DFT results

Q: What does PBEsol on r2SCAN geometries give for Cu migration by the interstitial mechanism in Hf in P63/mmc (remark: the same calculation in r2SCAN missed its lab check; a lower path may be missing)?
A: The energy of the highest transition state relative to the substitutional impurity is 2.07 eV.

Q: What does optB86b-vdW on r2SCAN geometries give for migration of the Ni interstitial in tantalum (Ta) in #229 (remark: the same calculation in r2SCAN missed its lab check)?
A: The energy of the highest transition state relative to the substitutional impurity is 2.61 eV.

Q: What does RPBE on r2SCAN geometries give for migration of the Si interstitial in titanium (Ti) in #194 (remark: the same calculation in r2SCAN missed its lab check)?
A: The energy of the highest transition state relative to the substitutional impurity is 2.51 eV.